Calculated properties

According to LAK on r²SCAN geometries, a Ga atom (bonded to 4 O; 3.98 Å from the defect) at interstitial H (charge +1; as a hydroxyl; nearest metals Ga at 2.5 Å, Ga at 2.5 Å, Zn at 2.6 Å, In at 2.9 Å and In at 3.2 Å) in amorphous InGaZnO4 of low density (4.75 g/cm³) (remark: such values missed their lab check; a learned potential made the glass; the structure isn't a minimum in HSE06) has a nuclear quadrupole coupling constant C_Q of ⁷¹Ga of 7.8 MHz.
According to DFT-r2SCAN, a Ga atom (bonded to 4 O; 3.78 Å from the defect) at interstitial H (charge -1; as a hydroxyl; nearest metals Ga at 2.4 Å, Ga at 2.7 Å, Ga at 2.8 Å, Ga at 2.9 Å and Ga at 3.1 Å) in amorphous Ga2O3 (remark: such values missed their lab check; a learned potential made the glass; metals trap two of the electrons, and in HSE06 such forms are almost never as stable as charge +1) has a nuclear quadrupole coupling constant C_Q of ⁷¹Ga of -12.2 MHz and a η (EFG) of 0.56.